formula & symmetry & theory & result & measured \\
\hline
quicklime & P6$_3$/mmc & r2SCAN+rVV10 & density 3.40 g/cm³; energy above competing phases 58 meV/atom; cohesive energy 5.75 eV/atom & CaO (Fm-3m): cohesive energy = 1062 kJ/mol (standard enthalpy of atomisation); CaO (cubic, Fm-3m): density = 3.34 g/cm³ (298 K) \\
LiAsP$_2$O$_7$ & P2$_1$/c & r²SCAN & volume 15.2 Å³ per atom & - \\
AgLiBr$_2$ & Pmc2$_1$ & r2SCAN+rVV10 & depth of the polar well -20.3 meV per atom; barrier to reversing the polarisation 26.4 meV per atom & - \\
VHgAsO$_6$ & P3 & HSE & calculated least direct gap 2.71 eV & - \\